{"compound": "Cu", "space_group": "Fm-3m, No. 225", "system": "ordered alloy with Mg substituting for 1 of 16 Cu atoms, neutral Im-3m Cu15Mg cell, [110] uniaxial tensile loading, all other stresses relaxed to zero", "method": "DFT-PBEsol", "σ_true (tension, ε = 8.1%) [GPa]": 4.70, "σ_true (tension, ε = 8.8%) [GPa]": 4.56, "σ_true (tension, ε = 10%) [GPa]": 3.93}
{"compound": "aqueous conversion of [Sc(SO4)(OH)(H2O)5] (pentagonal bipyramidal, singlet, ligand bound by 1 sulfuryl O) to [Sc(SO4)(OH)(H2O)4] (octahedral, singlet, ligand bound by 1 sulfuryl O)", "system": "balanced by liquid water; ligand, in any protonation state: sulfate", "method": "r2SCAN-D4/SMD//B3LYP-D4 with no outer waters", "remark": "not checked against measurements", "ΔG°(25 °C) [kJ/mol]": -16.1}
{"compound": "polar orthorhombic (Pca21) HfO2 with Gd on 12.5% of the cation sites and F on 6.25% of the anion sites", "system": "stress-free, one quasi-random Hf28Gd4O60F4 cell, uniform polarization reversal through the tetragonal structure", "method": "DFT-r2SCAN", "remark": "the same calculation in r2SCAN+rVV10 missed its lab check; real films switch at far lower fields", "intrinsic coercive field from the maximum slope of the switching path, forward [MV/cm]": 17.8, "intrinsic coercive field for backward switching, from the steepest slope of the energy path [MV/cm]": 13.5}
{"compound": "GaN", "system": "(Mn_Ga + Ca_Ga) complex, total magnetization (μB): 3 for q = 0, 4 for q = -1", "method": "DD-r2SCAN", "remark": "from an extrapolated curve; such barriers missed their lab check, and real ones can be far lower", "classical barrier for hole capture at charge state -1 (configuration-coordinate diagram) [eV]": 0.40}
{"compound": "Al2MgO4 spinel", "system": "Sr_Al", "method": "DFT-HSE06", "remark": "a lower state may be missing; not checked against measurements", "free-to-bound emission linewidth at 300 K (electron capture in charge state 0) [eV]": 0.70}
{"compound": "gaseous SiMe(NH2)", "system": "name: amido(methyl)silicon", "method": "binary-encounter-Bethe (BEB) theory on G0W0 levels//ωB97X-D3(BJ)", "remark": "this method missed its lab check", "maximum total electron ionization cross section σ_max [Å²]": 9.90}
{"compound": "one Cd atom on free-standing monolayer 1T-HfSe2 with one Se vacancy in the upper face", "method": "HSE06+rVV10 on r2SCAN+rVV10 geometries", "remark": "not checked against measurements; assumes that the spin changes freely", "out-of-plane diffusion barrier across the sheet from the top side, from the landing site [eV]": 2.88, "Eb(bottom→top) through the sheet, referenced to the landing site [eV]": 1.76}
{"compound": "hexagonal La2O3", "space_group": "P-3m1", "system": "Cu on La's site, net spin 1 μB at charge -1 and 0 μB at charge -2", "method": "r2SCAN + one-dimensional multiphonon theory with HSE06 coupling", "remark": "it has rearranged away from the named sites; one vibration describes it poorly; the host also self-traps holes; from an extrapolated curve; other routes probably dominate; near or past the s-wave limit, so it only shows fast capture; depends on where the coupling is taken; such values missed their lab check badly, and real capture can be far faster", "hole capture cross-section σp at 300 K via direct multiphonon emission, defect charge q = -2 before capture [cm²]": 5e-13}
{"compound": "solid Ru(C16H20) (C16H20 has SMILES CC(C)(c1ccc[cH-]1)C(C)(C)c1ccc[cH-]1)", "system": "molecular solid, space group: P21/c, formula units per primitive cell: 12", "method": "rev-vdW-DF2", "density ρ [g/cm3]": 1.651, "lattice parameter along the unique axis [angstrom]": 32.628}
{"compound": "hydroxylated monoclinic HfO2(001), with 7.6 bridging OH per nm²", "system": "Hf atom (in C7H12HfNO; bonded to O, N and 5 C, and to 3 O of the surface) of the adsorbed product of the step O-Hf(C5H5)(NMe2)2* + H2O → O-Hf(C5H5)(NMe2)(OH)* + HNMe2 (earlier: HfCp(NMe2)3 binds at O-H and loses NMe2 as HNMe2), coverage 0.95 per nm²", "method": "PBEsol ΔSCF on r2SCAN+rVV10 geometries", "remark": "its lab check passed, but had no case like this; the product may have lower forms; less sure for a transition metal in a compound", "Hf 4f7/2 binding energy shift relative to the substrate peak [eV]": 0.19}
{"compound": "Si", "system": "(Sn_Si + N_Si) complex, total magnetization (μB): 0 for q = +1, 1 for q = 0", "method": "HISS", "remark": "other motions may carry the capture; the carrier moves to other atoms on the way, and a lower barrier may exist; such barriers missed their lab check, and real ones can be far lower", "Marcus barrier for electron capture in charge state +1 [eV]": 0.04}
{"compound": "CH3CH2OH* → CH3CH2O* + H* on Ir(111) precovered with 2.9 CH2CHCH2/nm²", "system": "1.03 nm² of surface per periodic cell", "method": "rev-vdW-DF2", "remark": "this method missed its lab check on clean surfaces' barriers", "transition-state energy relative to the adsorbed reactant [eV]": 0.63}
{"compound": "TiB2", "space_group": "P6/mmm", "system": "Ga migration by the vacancy mechanism, on Ti's site, paired with a vacancy of Ti", "method": "optB86b-vdW on r2SCAN geometries", "remark": "not checked against measurements; an upper bound; activation energies built on it missed their lab check", "migration energy in the (001) plane [eV]": 5.11, "upper limit on the migration energy for diffusion in all three dimensions [eV]": 8.71, "peak energy of the highest impurity–vacancy exchange step, measured from the most strongly bound impurity–vacancy pair [eV]": 0.31}
{"compound": "gaseous WBr2", "system": "name: tungsten dibromide", "method": "binary-encounter-Bethe (BEB) theory on G0W0 levels//ωB97X-D3(BJ)", "remark": "not checked against measurements", "⟨σ_ion v⟩ for Maxwellian electrons at kT_e = 2 eV [m³/s]": 7.7e-16, "⟨σ_ion v⟩ for Maxwellian electrons at kT_e = 3 eV [m³/s]": 5.4e-15, "⟨σ_ion v⟩ for Maxwellian electrons at kT_e = 5 eV [m³/s]": 3e-14, "⟨σ_ion v⟩ for Maxwellian electrons at kT_e = 10 eV [m³/s]": 1.3e-13}
{"compound": "Mo", "space_group": "Im-3m, No. 229", "system": "randomly distributed substitutional Mn on Mo sites, defect-to-lattice-site ratio 12.0:100, initial spin moments aligned parallel, no thermal displacements, directional average, majority and minority spin channels as parallel resistors", "method": "r2SCAN + Kubo-Greenwood on PBEsol geometries", "remark": "spin mixing could raise it severalfold; functionals differ widely on it; from only two cells; some moments ended antiparallel, which may not be the lowest order; this functional tends to overestimate metals' moments", "residual resistivity ρ0 [μΩ-cm]": 25.5, "ratio of residual resistivity ρ0 to defect content [μΩ cm per % of sites]": 2.1}
{"compound": "amorphous phase of In-Ga-Zn-O with 10:1:1 cation stoichiometry", "system": "hydroxyl's O at interstitial H (charge -1; with two electrons trapped on metals)", "method": "HSE06 ΔSCF on r2SCAN geometries", "remark": "a learned potential made the glass; without the cell's charged background, about 0.2 eV higher per unit of positive charge; most sites may ionize in a larger cell; some sites aren't minima in HSE06; most sites include a lasting rearrangement of the glass; most sites are probably less stable than at charge +1", "average O 1s chemical shift for oxygen bonded to 3 In (10 sites, relative to the mean oxygen binding energy in the defect-free film) [eV]": 1.41}
{"compound": "amorphous phase of Hf2Si2O5N2", "system": "reaction Si-N + HBr → Si-Br + H-N of one molecule with one Si-N bond, at one 1.78 Å bond picked for a low product and as typical, with the attacked Si bonded to 3 O and 1 N, and the leaving N to 3 Si at angles of 116° and 120° to the bond", "method": "PBE0-D3(BJ) on r2SCAN+rVV10 geometries", "remark": "not checked against measurements; a learned potential made the glass; other bonds change too; the search is unsure in glasses with a metal", "energy of the molecular precursor state relative to the gas-phase molecule plus the empty glass [eV]": 2.24}
{"compound": "cubic Sc2O3", "space_group": "Ia-3", "system": "N on O's site, net spin 1 μB at charge 0 and 0 μB at charge -1", "method": "DFT-HSE06", "remark": "such values missed their lab check", "free-to-bound emission linewidth at 0 K (electron capture in charge state 0) [eV]": 0.63, "spectral width of the emission at T = 0 K (h⁺ capture, initial q = -1) [eV]": 0.60}
{"compound": "ZnO", "space_group": "P6_3mc, No. 186", "system": "wurtzite phase, under uniaxial compressive stress in the [10-10] direction", "method": "DFT-r2SCAN", "remark": "not checked against measurements", "ideal compressive strength (first maximum of the true stress) [GPa]": 11.2, "compressive engineering strain at peak stress [%]": 14, "ideal strength to Young's modulus ratio": 0.093}
{"compound": "heavily germanium-doped BP (F-43m, 2.7×10²¹ dopant atoms/cm³ on 6.25% of the phosphorus sites)", "system": "periodic charge-neutral doping, pristine r2SCAN lattice constants, SOC not included", "method": "HSE06 on r2SCAN geometries", "remark": "this method missed its lab check", "plasma effective mass of holes (undoped host, rigid bands, same carrier density) [m_0]": 0.442, "bare plasma energy for the same number of holes in the rigid bands of the undoped host [eV]": 2.89}
{"compound": "bare Nb(110) facet", "system": "reaction WCl5 → WCl4* + Cl* (dissociative adsorption), cell cross-section 1.23 nm² parallel to the surface", "method": "rev-vdW-DF2//r2SCAN+rVV10", "remark": "not checked against measurements", "adsorption energy prior to reaction, negative for binding [eV]": -7.14}
{"compound": "cubic diamond (C)", "system": "Te_C, charge state +1, 1 unpaired electron, free-carrier scattering neglected, defect concentration 1 × 10²⁰ cm⁻³, T = 300 K, RTA", "method": "PBEsol (partly with r2SCAN force constants) + T-matrix and Boltzmann transport", "remark": "the same calculation in r2SCAN missed its lab check on dopants that give free carriers; leaves out scattering by the defect's spin or reorientation; from a small supercell, whose images affect the defect strongly", "vibrational frequency below which modes carry 50% of the phonon heat flux [THz]": 14, "MFP at the 50% point of the phonon thermal conductivity accumulation function [nm]": 76}
{"compound": "dissociation of adsorbed SiH2Cl2 into adsorbed SiHCl2 and H on the F-covered, Si-terminated TaSi2(10-12) surface (15.7 F nm⁻²)", "system": "1.53 nm² of surface per periodic cell", "method": "optB88-vdW//rev-vdW-DF2", "remark": "the same calculation in rev-vdW-DF2 missed its lab check on clean surfaces' barriers; the surface itself rearranges; the layer rearranges into a lower form than its reference; it may split as it lands; the layer has a lower arrangement that the search missed; counts from the reactant's rearranged layer; the search may have missed a lower arrangement of the layer; may include a further rebuilding of the surface", "transition-state energy relative to the adsorbed reactant [eV]": 1.78}
{"compound": "O_i in a-Ga-Zn-O (Ga:Zn = 1:1)", "method": "HISS", "remark": "a learned potential made the glass; not checked against measurements; a lower hop is often missed", "standard deviation over sites of the lowest single-hop barrier (charge -2, the spare oxide ion moves on) [eV]": 0.44}